1. Fe4RuIr5 (space group No. 123): r2SCAN net spin moment 0.00 μB per atom
2. Rb2MnBr3Cl (space group No. 40): r2SCAN+U+rVV10 net spin moment 0.71 μB per atom
3. Hf4V3Mn5 (space group No. 38): r2SCAN net spin moment 0.38 μB per atom
4. Tl3Mn2HfSe6 (space group No. 12): r2SCAN+rVV10 net spin moment 0.76 μB per atom